Calculated properties

Within r²SCAN, NbWMo₄ (space group Cmmm) is found to have a maximum ρλ over the transport axes of 9.17 ×10⁻¹⁶ Ω m².